Al2CaBa2As4 (C2/m), promethium-on-calcium substitution by r2SCAN+rVV10 with HSE06 band edges (remark: 4f levels left out) -> transition level above valence band (+1/0) 0.82 eV, transition level below conduction band (+1/0) 0.02 eV